Computed values

r2SCAN+D3(BJ) run on Pt3MgSe8 in R-3m finished: density = 7.875 g/cm³, mean distance to the nearest neighbour = 2.519 Å, lattice constant a = 7.458 Å, lattice constant c = 16.30 Å, mean distance from the Se site to its 3 nearest neighbours = 2.543 Å
HSE06 hybrid DFT run on LuBaO6I in P312 finished: volume = 17 Å³/atom
PET-MAD-S 1.6 (machine-learned potential) run on GaAl2SrGe in Imm2 finished: bulk modulus = 53 GPa
PBEsol0 run on Na2Ga2S2TeSe in Pm finished: calculated band gap = 1.8 eV